DFT results

r²SCAN+rVV10 predicts that AlSiCN (P3m1) has a density of 3.18 g/cm³ and a cohesive energy of 5.76 eV/atom.
r2SCAN gives Cs2LiNbS4 (C2, No. 5) a density of 3.13 g/cm³, an energy above competing phases of 6 meV/atom and a cohesive energy of 4.13 eV/atom.